Calculations on rhombohedral Mg4CdO5 (R-3m) with PBE yield a density of 4.624 g/cm³, a mean distance to the nearest neighbour of 2.159 Å, a lattice constant a of 3.072 Å, a lattice constant c of 38.18 Å and a mean distance from the Cd site to its 6 nearest neighbours of 2.346 Å.
Calculations on monoclinic SnWO5 (Pm) (ε_[001] = +1.2%, uniaxial) with PBEsol yield an energy relative to the unstrained cell of 0.281 meV/atom and a uniaxial stress, positive in tension of 0.921 GPa.
With GW (G0W0 from LDA), we obtain for orthorhombic GeZrO4 (Cmmm) (ε_[010] = -1%, uniaxial) a theoretical band gap of 3.14 eV.
Calculations on hexagonal ZrCl3 (P63/mcm) (biaxially strained by +2% in the (11-20) plane, cell otherwise fixed) with PBE+D3(BJ) (remark: doubtful) yield a density of states within about 0.2 eV of the Fermi level of 0.408 states/eV per atom.